splitting of CHOH* into CH* + OH* on the mixed nitrogen/titanium-terminated TiN(100) surface / rev-vdW-DF2 (remark: this method missed its lab check) / activation barrier from the adsorbed reactant 0.32 eV
reaction SiH2Cl* → SiHCl* + H* on Ru/Si-terminated CsCl-type RuSi(110) / rev-vdW-DF2 (remark: this method missed its lab check) / activation barrier from the adsorbed reactant 0.52 eV
elementary step CO2* + * → CO* + O* on Ru(10-11) / rev-vdW-DF2 (remark: this method missed its lab check) / activation barrier from the adsorbed reactant 0.24 eV / energy of the transition state relative to the gas-phase reactant -0.62 eV
CH3C(CH2)NCCH2* → CH3C(CH2)N* + CH2C* on Si-terminated NiSi2(111) / RPBE//rev-vdW-DF2 / activation barrier from the adsorbed reactant 1.18 eV / energy of the transition state relative to the gas-phase reactant 0.00 eV
the reaction Co(C2H5)Cl* → Co(C2H4)Cl* + H* on Al/Co-terminated CoAl(110) / optB88-vdW//rev-vdW-DF2 (remark: the same calculation in rev-vdW-DF2 missed its lab check; the program warned about an electronic state; the barrier may be too low, as DFT didn't follow the whole path) / activation barrier from the adsorbed reactant 0.58 eV
reaction NH* → H* + N* on Ni/Si-terminated NiSi(010) (axes b < a < c) / optB88-vdW//rev-vdW-DF2 (remark: the same calculation in rev-vdW-DF2 missed its lab check) / activation barrier from the adsorbed reactant 1.39 eV
splitting off of C from adsorbed CCCC, leaving adsorbed CCC, on Si-terminated tetragonal MoSi2(112) / RPBE//rev-vdW-DF2 / activation barrier from the adsorbed reactant 1.71 eV
bond-breaking step that turns adsorbed CH3CH(CH2)CH3 into adsorbed CH3C(CH2)CH3 plus hydrogen adatom on Al/Ir-terminated IrAl(110) / RPBE//rev-vdW-DF2 / activation barrier from the adsorbed reactant 0.65 eV
formation of cyclo[CCCHCHCHCHCHCH]* and H* from cyclo[CCCH2CHCHCHCHCH]* on the Si termination of IrSi(011) (lattice constants b < a < c) / RPBE//rev-vdW-DF2 (remark: the barrier may be far too high, as the path may not begin at the reactant's lowest pose) / activation barrier from the adsorbed reactant 1.32 eV
Ta(NH3)F2* → TaF2* + NH3* on TaN(10-11) (ε phase, N-term.) / optB88-vdW//rev-vdW-DF2 (remark: the same calculation in rev-vdW-DF2 missed its lab check; the barrier may be too low, as DFT didn't follow the whole path) / activation barrier from the adsorbed reactant 0.41 eV
reaction MoHCp(CO)* → MoH(CO)* + (Cp)* on Mo(110) / r2SCAN+rVV10//rev-vdW-DF2 (remark: the same calculation in rev-vdW-DF2 missed its lab check; the barrier may be too low, as DFT didn't follow the whole path; a much lower path may exist) / activation barrier from the adsorbed reactant 1.64 eV
reaction MoH(NH3)Cp2* → MoHCp2* + NH3* on Mo/N-terminated β-Mo2N(001) / r2SCAN+rVV10//rev-vdW-DF2 (remark: the same calculation in rev-vdW-DF2 missed its lab check) / activation barrier from the adsorbed reactant 0.62 eV
reaction Al(CH3)(Cp)* → Al(CH3)* + (Cp)* on Al-terminated θ-CuAl2(001) / optB88-vdW//rev-vdW-DF2 (remark: the same calculation in rev-vdW-DF2 missed its lab check; a bond is so stretched that an adsorbate may be little more than its pieces) / activation barrier from the adsorbed reactant 0.00 eV
the reaction Al(CH3)ClI* → AlClI* + CH3* on Al-terminated Al3Ti(110) / RPBE//rev-vdW-DF2 / activation barrier from the adsorbed reactant 0.37 eV / energy of the transition state relative to the gas-phase reactant -0.62 eV
dissociation of adsorbed CH3NH into CH2NH* and H* on Si-terminated t-WSi2(112) (tetragonal) / RPBE//rev-vdW-DF2 / activation barrier from the adsorbed reactant 1.39 eV
elementary step CHOH* + * → HCO* + H* on Pt(111) / optB88-vdW//rev-vdW-DF2 (remark: the same calculation in rev-vdW-DF2 missed its lab check) / activation barrier from the adsorbed reactant 0.28 eV